Simulation summary

DFT-HSE06 run on monoclinic HfO2 (P21/c), N on O's site next to Nb on Hf's site finished: association energy (positive if bound) for N(O)^{••••} + Nb(Hf)^{•} -> (N(O)–Nb(Hf))^{•••••} = -0.80 eV, association energy (positive if bound) for N(O)^{••} + Nb(Hf)^{•} -> (N(O)–Nb(Hf))^{•••} = -0.40 eV, association energy (positive if bound) for N(O)′ + Nb(Hf)^{•} -> (N(O)–Nb(Hf))^{×} = 0.71 eV, association energy (positive if bound) for N(O)′ + Nb(Hf)^{×} -> (N(O)–Nb(Hf))′ = 0.14 eV, association energy (positive if bound) for N(O)′ + Nb(Hf)′ -> (N(O)–Nb(Hf))′′ = -0.23 eV